DFT (PBEsol) gives VMo$_5$ (space group Cmmm) a mean atomic volume of 14.9 Å³/atom.
EAM (force field) predicts that TiPt7 (space group P-6m2) has a Voigt–Reuss–Hill shear modulus of 54.64 GPa, a Young's modulus (Voigt–Reuss–Hill average) of 152.6 GPa, a C$_{11}$ of 350.7 GPa, a C$_{12}$ of 224.6 GPa, a C$_{13}$ of 181.6 GPa and a C$_{33}$ of 340.2 GPa.
DFT (PBEsol) gives Ba$_2$PtPdGe$_4$ (space group Amm2) a formation energy from the elements of -0.71 eV atom⁻¹.
DFT (PBEsol) predicts that CdBr$_3$ (space group C2) has a calculated lowest direct band-gap energy E$_{dir}$ of 2.342 eV.
HSE06 hybrid DFT gives La2Hg6SiGe (space group Amm2) a DOS near E$_F$ (about ±0.2 eV) of 0.233 states/eV per atom.
BEEF-vdW predicts that Hf$_3$TiTa$_4$Si$_4$ (space group Amm2) has a mean atomic volume of 17.6 Å³/atom.
SevenNet-l3i5 (machine-learned potential) gives LaLuCu2O4 (space group P-3m1) a mean atomic volume of 16.5 Å³/atom.
LAK gives Mg$_2$Sc$_2$Co (space group I4/mmm) (at a pressure of 2 GPa) a DOS near E$_F$ (about ±0.2 eV) of 0.292 states/eV per atom, a spin polarization ratio near the Fermi energy of 46.37 % and a largest atomic spin magnetic moment of 1.655 μ_B.
r2SCAN meta-GGA gives Zn$_2$Ge$_2$PAs$_3$ (space group P1) (uniaxial strain ε = -1% along [100]) a mean atomic volume of 21.8 Å³/atom.
r²SCAN+D3(BJ) predicts that urea phase IV (CH$_4$N$_2$O) (at a pressure of 0.5 GPa) has a mean atomic volume of 7.8 Å³/atom.
DFT (PBEsol) predicts that Ti3RuCoCu (space group I4/mmm) (I4/mmm order with 100% unlike pairs) has a total magnetic moment per atom of 0.07 μ_B/atom.
DFT (PBEsol) predicts that Tl2RuCl2Br4 (space group C2/m) (-2.25% biaxial strain in the (010) plane) has a calculated energy gap of 0.00 eV.